{"compound": "NbCrC", "space_group": "P4/nmm, No. 129", "method": "r²SCAN", "shear elastic modulus [GPa]": 154, "Young's modulus of elasticity [GPa]": 359}
{"compound": "Zn11Fe2O14", "space_group": "P2/m, No. 10", "method": "r²SCAN+U", "shear elastic modulus [GPa]": 46, "Young's modulus of elasticity [GPa]": 125}
{"compound": "InSn3Sb", "space_group": "Cm, No. 8", "method": "r²SCAN+rVV10", "shear elastic modulus [GPa]": 24, "Young's modulus of elasticity [GPa]": 60}
{"compound": "Fe2P-type barium chloride", "method": "r²SCAN+rVV10", "shear elastic modulus [GPa]": 17, "Young's modulus of elasticity [GPa]": 45}
{"compound": "Fe2VO5", "space_group": "Cc, No. 9", "method": "r²SCAN+U", "shear elastic modulus [GPa]": 88, "Young's modulus of elasticity [GPa]": 230}
{"compound": "TiCrAs", "space_group": "P-62m, No. 189", "method": "PBEsol", "shear elastic modulus [GPa]": 101, "Young's modulus of elasticity [GPa]": 258}
{"compound": "Ga2AlSbSe3", "space_group": "Cm, No. 8", "method": "r²SCAN+rVV10", "shear elastic modulus [GPa]": 28, "Young's modulus of elasticity [GPa]": 70}
{"compound": "Lu2Mn3Ru", "space_group": "P6_3/mmc, No. 194", "method": "r²SCAN", "shear elastic modulus [GPa]": 44, "Young's modulus of elasticity [GPa]": 111}
{"compound": "Li2YFe3Te6", "space_group": "P-31m, No. 162", "method": "r²SCAN", "shear elastic modulus [GPa]": 24, "Young's modulus of elasticity [GPa]": 62}
{"compound": "tellurium disulfide", "space_group": "Ama2, No. 40", "method": "r²SCAN+rVV10", "shear elastic modulus [GPa]": 6, "Young's modulus of elasticity [GPa]": 17}
{"compound": "Mn2CoGa", "space_group": "P4_2/mnm, No. 136", "method": "r²SCAN", "shear elastic modulus [GPa]": 73, "Young's modulus of elasticity [GPa]": 181}
{"compound": "barium oxide", "space_group": "F-43m, No. 216", "method": "r²SCAN", "shear elastic modulus [GPa]": 9, "Young's modulus of elasticity [GPa]": 25, "measured": "BaO (cubic, Fm-3m): shear modulus = 36 GPa (single crystal, 298 K, Hill average from single-crystal moduli)"}
{"compound": "Be3NiO5", "space_group": "Cmc21", "method": "r²SCAN", "shear elastic modulus [GPa]": 140, "Young's modulus of elasticity [GPa]": 346}
{"compound": "SrZrO3", "space_group": "R-3m", "method": "r²SCAN", "shear elastic modulus [GPa]": 21, "Young's modulus of elasticity [GPa]": 50, "measured": "SrZrO3 (perovskite, Pnma): Young's modulus = 170 GPa"}
{"compound": "VPd5S", "space_group": "P4/mmm", "method": "r²SCAN", "shear elastic modulus [GPa]": 51, "Young's modulus of elasticity [GPa]": 137}
{"compound": "Sc7Pd3H8", "space_group": "P4/mmm, No. 123", "method": "r²SCAN", "shear elastic modulus [GPa]": 50, "Young's modulus of elasticity [GPa]": 131}
{"compound": "Cu3Co9O16", "space_group": "Cm", "method": "r²SCAN+U", "shear elastic modulus [GPa]": 87, "Young's modulus of elasticity [GPa]": 230}
{"compound": "MnPd2Al2", "space_group": "I4mm", "method": "r²SCAN", "shear elastic modulus [GPa]": 53, "Young's modulus of elasticity [GPa]": 139}
{"compound": "Cs2MnF5", "space_group": "P4/mmm, No. 123", "method": "r²SCAN+U", "shear elastic modulus [GPa]": 13, "Young's modulus of elasticity [GPa]": 33}
{"compound": "Tb2Er2Fe2NiCuC4", "space_group": "P-4m2", "method": "r²SCAN", "shear elastic modulus [GPa]": 63, "Young's modulus of elasticity [GPa]": 162}
{"compound": "CoPd2Be3", "space_group": "P-3m1, No. 164", "method": "r²SCAN", "shear elastic modulus [GPa]": 102, "Young's modulus of elasticity [GPa]": 255}
{"compound": "CoNi3Ge2", "space_group": "P2_1/m, No. 11", "method": "r²SCAN", "shear elastic modulus [GPa]": 69, "Young's modulus of elasticity [GPa]": 185}
{"compound": "Ti5O8", "space_group": "P1, No. 1", "method": "r²SCAN+U", "shear elastic modulus [GPa]": 49, "Young's modulus of elasticity [GPa]": 130}
{"compound": "calcium carbide", "space_group": "P2, No. 3", "method": "r²SCAN", "shear elastic modulus [GPa]": 19, "Young's modulus of elasticity [GPa]": 51}
{"compound": "Si4C4HF", "space_group": "P3m1, No. 156", "method": "r²SCAN", "shear elastic modulus [GPa]": 61.4, "Young's modulus of elasticity [GPa]": 150}
{"compound": "HfTiFe3Ga", "space_group": "R3m, No. 160", "method": "r²SCAN", "shear elastic modulus [GPa]": 91, "Young's modulus of elasticity [GPa]": 225}
{"compound": "TlPb2O2I", "space_group": "P21/m", "method": "r²SCAN+rVV10", "shear elastic modulus [GPa]": 13, "Young's modulus of elasticity [GPa]": 33}
{"compound": "Ti4VN4", "space_group": "I4/m", "system": "no spin", "method": "r²SCAN", "shear elastic modulus [GPa]": 162, "Young's modulus of elasticity [GPa]": 401}
{"compound": "Fe2PtH", "space_group": "I4mm", "method": "r²SCAN", "shear elastic modulus [GPa]": 57, "Young's modulus of elasticity [GPa]": 155}
{"compound": "Ti4Ta7Mn", "space_group": "P4/mmm, No. 123", "method": "r²SCAN", "shear elastic modulus [GPa]": 46, "Young's modulus of elasticity [GPa]": 124}
{"compound": "PbCdO2(OH)2", "space_group": "P21/c", "method": "r²SCAN+rVV10", "shear elastic modulus [GPa]": 48, "Young's modulus of elasticity [GPa]": 128}
{"compound": "ReRu2OsIr4", "space_group": "Amm2, No. 38", "method": "r²SCAN", "shear elastic modulus [GPa]": 201, "Young's modulus of elasticity [GPa]": 513}